Relaxed structures from a DFT study of the step O-H* + HfCl4 → O-HfCl3* + HCl on hydroxylated hexagonal La2O3(0001), with 10.0 OH per nm²

They can include metastable forms, forms that only their symmetry keeps from distorting, and reference structures, such as a clean host or a free molecule. Many lattices were held, and may come from another functional. Learned potentials proposed many of the starting structures, and made any amorphous part.

A slab (3 Cl, 11 H, 1 Hf, 36 La and 60 O atoms), relaxed in r2SCAN+rVV10 with the first 45 atoms held:
111
Lattice="11.7859 0 0 -5.893 10.2069 0 0 0 24" pbc="T T F"
O 1.963 1.134 4.75
O 5.891 1.134 4.75
O 9.82 1.134 4.75
O -0.001 4.536 4.75
O 3.927 4.536 4.75
O 7.856 4.536 4.75
O -1.966 7.938 4.75
O 1.963 7.938 4.75
O 5.891 7.938 4.75
La -0.001 2.267 5.353
La 3.928 2.267 5.353
La 7.856 2.267 5.353
La -1.965 5.67 5.353
La 1.963 5.67 5.353
La 5.892 5.67 5.353
La -3.93 9.072 5.353
La -0.001 9.072 5.353
La 3.928 9.072 5.353
O 3.926 0 6.856
O 7.855 0 6.856
O 11.784 0 6.856
O 1.962 3.402 6.856
O 5.891 3.402 6.856
O 9.82 3.402 6.856
O -0.002 6.805 6.856
O 3.926 6.805 6.856
O 7.855 6.805 6.856
La 1.96 1.131 8.335
La 5.888 1.131 8.335
La 9.817 1.131 8.335
La -0.005 4.533 8.335
La 3.924 4.533 8.335
La 7.853 4.533 8.335
La -1.969 7.936 8.335
La 1.96 7.936 8.335
La 5.888 7.936 8.335
O -0.004 2.265 8.991
O 3.924 2.265 8.991
O 7.853 2.265 8.991
O -1.968 5.668 8.991
O 1.96 5.668 8.991
O 5.889 5.668 8.991
O -3.933 9.07 8.991
O -0.004 9.07 8.991
O 3.924 9.07 8.991
O 5.888 7.92 10.699
O 5.898 1.073 10.766
O 9.884 1.134 10.778
O 1.894 1.202 10.81
O 4.01 4.562 10.802
O -1.951 7.916 10.842
O 7.815 4.567 10.874
O -0.027 4.54 11.02
O 1.892 7.886 10.964
La 3.933 2.239 11.447
La 7.891 2.213 11.446
La -0.046 9.097 11.393
La 2.053 5.585 11.465
La -2.065 5.677 11.527
La 5.896 5.77 11.498
La -3.991 9.114 11.491
La 3.99 9.071 11.478
La -0.036 2.223 11.568
O 5.841 9.832 12.918
O 5.977 2.833 12.981
O 4.036 7.091 13.044
O -4.076 7.226 12.976
O 9.318 3.124 13.114
O 8.103 0.174 13.17
O 3.671 0.364 13.176
O 2.662 3.321 13.153
H 5.85 3.678 13.485
O -0.134 8.717 13.735
O 1.597 5.822 13.78
O -1.788 5.817 13.913
O 0.081 2.291 14.111
O 5.861 5.216 14.109
La 1.977 8.008 14.331
La 5.979 7.832 14.446
La 5.903 0.817 14.493
La 9.823 1.277 14.591
La 2.164 1.456 14.617
La 8.065 4.535 14.641
La 3.651 4.801 14.635
La -0.053 4.6 14.874
La -2.042 7.958 14.858
O 4.067 9.12 15.373
O 7.582 2.226 15.548
O 4.346 2.504 15.479
O -4.147 9.434 15.544
O 7.921 6.575 15.941
O -0.068 6.846 15.992
O -1.884 3.604 16.082
O 1.893 3.729 16.159
O 3.162 6.834 16.339
O -1.14 9.827 16.272
H 4.388 2.47 16.442
O 1.681 9.475 16.367
H 7.776 2.049 16.478
H -4.389 9.239 16.462
H 7.607 6.709 16.843
H 0.831 9.378 16.829
H 0.112 7.091 16.907
H 9.808 3.302 16.991
H 2.596 6.361 16.968
H 1.938 3.632 17.115
H -1.595 10.098 17.073
Hf 3.488 8.794 17.208
Cl 9.941 0.928 17.824
Cl 5.759 8.005 17.873
Cl 2.121 7.904 19.044

A slab (3 Cl, 11 H, 1 Hf, 36 La and 60 O atoms), relaxed in rev-vdW-DF2 with the first 45 atoms held:
111
Lattice="11.7859 0 0 -5.893 10.2069 0 0 0 24" pbc="T T F"
O 1.963 1.134 4.75
O 5.891 1.134 4.75
O 9.82 1.134 4.75
O -0.001 4.536 4.75
O 3.927 4.536 4.75
O 7.856 4.536 4.75
O -1.966 7.938 4.75
O 1.963 7.938 4.75
O 5.891 7.938 4.75
La -0.001 2.267 5.353
La 3.928 2.267 5.353
La 7.856 2.267 5.353
La -1.965 5.67 5.353
La 1.963 5.67 5.353
La 5.892 5.67 5.353
La -3.93 9.072 5.353
La -0.001 9.072 5.353
La 3.928 9.072 5.353
O 3.926 0 6.856
O 7.855 0 6.856
O 11.784 0 6.856
O 1.962 3.402 6.856
O 5.891 3.402 6.856
O 9.82 3.402 6.856
O -0.002 6.805 6.856
O 3.926 6.805 6.856
O 7.855 6.805 6.856
La 1.96 1.131 8.335
La 5.888 1.131 8.335
La 9.817 1.131 8.335
La -0.005 4.533 8.335
La 3.924 4.533 8.335
La 7.853 4.533 8.335
La -1.969 7.936 8.335
La 1.96 7.936 8.335
La 5.888 7.936 8.335
O -0.004 2.265 8.991
O 3.924 2.265 8.991
O 7.853 2.265 8.991
O -1.968 5.668 8.991
O 1.96 5.668 8.991
O 5.889 5.668 8.991
O -3.933 9.07 8.991
O -0.004 9.07 8.991
O 3.924 9.07 8.991
O 5.89 7.924 10.702
O 5.898 1.069 10.769
O 9.881 1.134 10.784
O 1.896 1.203 10.816
O 4.011 4.562 10.807
O -1.951 7.916 10.847
O 7.811 4.564 10.876
O -0.028 4.543 11.032
O 1.896 7.884 10.964
La -0.043 9.092 11.402
La 3.937 2.24 11.455
La 7.886 2.214 11.453
La 2.054 5.587 11.477
La -2.069 5.678 11.535
La 5.897 5.772 11.505
La -3.989 9.115 11.496
La 3.99 9.072 11.484
La -0.037 2.224 11.573
O 5.844 9.833 12.928
O 5.973 2.814 12.991
O -4.079 7.229 12.981
O 9.301 3.122 13.133
O 4.041 7.102 13.059
O 8.108 0.168 13.188
O 3.676 0.364 13.189
O 2.672 3.323 13.168
H 5.851 3.68 13.489
O -0.13 8.711 13.749
O 1.605 5.823 13.797
O -1.792 5.817 13.922
O 0.077 2.298 14.105
O 5.861 5.205 14.104
La 1.989 8.013 14.359
La 5.901 0.817 14.506
La 5.981 7.844 14.453
La 9.818 1.277 14.604
La 2.161 1.459 14.622
La 8.066 4.533 14.669
La 3.654 4.801 14.662
La -0.052 4.603 14.892
La -2.039 7.955 14.883
O 4.079 9.126 15.4
O 4.339 2.494 15.513
O 7.58 2.224 15.577
O -4.141 9.445 15.574
O 7.915 6.575 15.963
O -0.086 6.831 16.024
O -1.876 3.606 16.106
O 1.882 3.724 16.183
O -1.104 9.805 16.311
O 3.187 6.824 16.361
O 1.686 9.47 16.395
H 7.771 2.039 16.517
H 4.385 2.464 16.486
H -4.406 9.256 16.498
H 0.81 9.388 16.839
H 7.589 6.721 16.87
H 9.823 3.297 17.025
H 2.624 6.35 17.008
H 0.095 7.073 16.951
H 1.921 3.616 17.148
H -1.59 10.095 17.101
Hf 3.498 8.8 17.247
Cl 9.938 0.94 17.868
Cl 5.781 8.03 17.928
Cl 2.132 7.864 19.069

A slab (3 Cl, 11 H, 1 Hf, 36 La and 60 O atoms), relaxed in PBEsol with the first 45 atoms held:
111
Lattice="11.7859 0 0 -5.893 10.2069 0 0 0 24" pbc="T T F"
O 1.963 1.134 4.75
O 5.891 1.134 4.75
O 9.82 1.134 4.75
O -0.001 4.536 4.75
O 3.927 4.536 4.75
O 7.856 4.536 4.75
O -1.966 7.938 4.75
O 1.963 7.938 4.75
O 5.891 7.938 4.75
La -0.001 2.267 5.353
La 3.928 2.267 5.353
La 7.856 2.267 5.353
La -1.965 5.67 5.353
La 1.963 5.67 5.353
La 5.892 5.67 5.353
La -3.93 9.072 5.353
La -0.001 9.072 5.353
La 3.928 9.072 5.353
O 3.926 0 6.856
O 7.855 0 6.856
O 11.784 0 6.856
O 1.962 3.402 6.856
O 5.891 3.402 6.856
O 9.82 3.402 6.856
O -0.002 6.805 6.856
O 3.926 6.805 6.856
O 7.855 6.805 6.856
La 1.96 1.131 8.335
La 5.888 1.131 8.335
La 9.817 1.131 8.335
La -0.005 4.533 8.335
La 3.924 4.533 8.335
La 7.853 4.533 8.335
La -1.969 7.936 8.335
La 1.96 7.936 8.335
La 5.888 7.936 8.335
O -0.004 2.265 8.991
O 3.924 2.265 8.991
O 7.853 2.265 8.991
O -1.968 5.668 8.991
O 1.96 5.668 8.991
O 5.889 5.668 8.991
O -3.933 9.07 8.991
O -0.004 9.07 8.991
O 3.924 9.07 8.991
O 5.899 1.067 10.738
O 5.882 7.926 10.653
O 9.885 1.134 10.761
O 1.902 1.191 10.785
O 3.994 4.568 10.771
O 7.815 4.559 10.817
O -1.943 7.915 10.814
O 1.899 7.894 10.943
O -0.03 4.546 10.999
La 3.941 2.249 11.416
La 7.882 2.219 11.415
La 2.051 5.591 11.431
La -3.995 9.089 11.443
La -0.044 9.096 11.368
La 4.007 9.071 11.442
La -0.025 2.227 11.502
La -2.09 5.682 11.492
La 5.905 5.773 11.459
O 7.649 7.137 12.833
O 5.968 2.842 12.924
O 5.901 9.773 12.856
O 4.065 7.12 12.999
O 8.094 0.201 13.138
O 3.734 0.432 13.144
O 9.271 3.153 13.083
O 2.648 3.325 13.104
H 5.857 3.717 13.432
O 1.634 5.832 13.748
O -0.112 8.718 13.714
O -1.793 5.838 13.878
O 0.049 2.28 14.006
O 5.845 5.181 14.054
La 2.021 8.025 14.268
La 5.891 0.838 14.406
La 6 7.845 14.366
La 9.78 1.314 14.535
La 2.142 1.459 14.518
La 8.061 4.552 14.601
La 3.645 4.784 14.59
La -0.05 4.587 14.772
La -1.96 7.93 14.901
O 4.095 9.151 15.278
O 4.295 2.444 15.434
O -4.022 9.423 15.45
O 7.566 2.238 15.49
O 7.916 6.587 15.86
O -1.864 3.579 15.979
O -0.098 6.761 15.97
O 1.864 3.695 16.05
O 3.252 6.84 16.238
H -4.372 9.231 16.349
O 1.697 9.397 16.328
O -0.915 9.742 16.294
H 7.776 2.047 16.425
H 4.329 2.447 16.407
H 0.74 9.397 16.642
H 7.527 6.789 16.735
H 9.84 3.252 16.893
H 2.735 6.399 16.947
H 0.18 7.026 16.865
H 1.877 3.602 17.018
Hf 3.505 8.82 17.116
H -1.39 10.071 17.075
Cl 5.863 8.169 17.733
Cl 9.837 0.969 17.757
Cl 2.351 7.72 18.98
